DFT results

Q: What does an optimally tuned hybrid (PBE-based) give for AlSr2SbO6 (space group #225)?
A: The tuned share of exact exchange at short range is 28.7 % and the spread of the Wannier function that it's tuned on is 1.08 Å².

Task: estimate the an optimally tuned hybrid (PBE-based) result for strontium actinium aluminum oxide (SrAcAlO4) (space group #107).
Answer: tuned share of exact exchange at short range 28.3 % and spread of the Wannier function that it's tuned on 1.26 Å²